isolated (10-10)-oriented La2O3 film with 4 cation layers, taken from the hexagonal P-3m1 structure, orientation referred to a 3.9 Å × 3.9 Å × 6.1 Å cell, 2×1 periodic cell, after adsorption of 2 HF per 48 Å² on each face | r²SCAN+rVV10 (remark: not checked against measurements) | mean cation–OH bond distance for 2-fold coordinated OH at the surface: 2.42 Å | mean net Bader charge of OH bridging 2 cations at the surface: -0.74 e
a free-standing (111) film of 10 cation layers cut from polar orthorhombic (Pca21) HfO2, polar axis c, with 1 × (OH⁻ added on the positive face and H⁺ added on the negative face) per 45 Å² cell | r²SCAN+rVV10 (remark: not checked against measurements) | avg. OH–cation bond length (CN 2, negative polar face): 2.19 Å | avg. Bader partial charge of OH (bound to 2 cations, negative polar surface): -0.70 e